r2SCAN+SOC run on SrZnF4 [I41/a], holes (remark: The holes are so heavy that they may hop rather than move in bands, which the calculation assumes) finished: Seebeck coefficient at 600 K (doping 1e+18 per cm³) = 857 μV/K, Seebeck coefficient at 600 K (doping 1e+19 per cm³) = 659 μV/K, Seebeck coefficient at 600 K (doping 1e+20 per cm³) = 461 μV/K, Seebeck coefficient at 600 K (doping 1e+21 per cm³) = 263 μV/K
r2SCAN+SOC run on BeCd4Te5 [I-4, #82], holes finished: Seebeck coefficient at 600 K (doping 1e+18 per cm³) = 566 μV/K, Seebeck coefficient at 600 K (doping 1e+19 per cm³) = 370 μV/K, Seebeck coefficient at 600 K (doping 1e+20 per cm³) = 185 μV/K, Seebeck coefficient at 600 K (doping 1e+21 per cm³) = 62 μV/K